DFT results

| crystal | space group | case | method | remark | density of states within about 0.2 eV of the Fermi level [states/eV per atom] |
|---|---|---|---|---|---|
| Y2Ga3Al3 intermetallic | R-3m, no. 166 | (0001) face, 9.3 Å thin film | r2SCAN | doubtful | 0.594 |
| Sc4AgZn2Al intermetallic | R-3m, no. 166 | (10-10) face, 6.8 Å thin film | LDA | - | 1.146 |